PET-MAD-S 1.6 (machine-learned potential) run on (001)-oriented Pd3B surface (Pnma), t_film = 7.2 Å finished: surface energy = 1.49 J/m2
PET-MAD-S 1.6+D3(BJ) (machine-learned potential) run on (11-20)-oriented ordered Cd0.5Zn0.5S surface (R3m), t_film = 5.9 Å finished: surface energy = 0.62 J/m2
DFT (LDA) run on cuprostibite (Cu2Sb), (001)-oriented surface, t_film = 12.3 Å (remark: doubtful: it includes the strain energy of another functional's geometry) finished: surface energy = 0.79 J/m2
DFT (LDA) run on monoclinic ZrO2 (P21/c), (010) surface, 5.2 Å film (remark: doubtful: it includes the strain energy of another functional's geometry) finished: surface energy = 2.67 J/m2; vs experiment: ZrO2 (monoclinic, P21/c): mean surface energy = 2.9 J/m² (surface enthalpy, hydrated surface, averaged over facets, calorimetry on nanoparticles)